Computed values

Experimentally, SiC (P63mc) has a band gap of 3.26 eV (4H, indirect). HSE predicts that 4H-SiC has a calculated widest gap near the Fermi level of 3.235 eV and a calculated gap between filled and empty levels of 3.235 eV.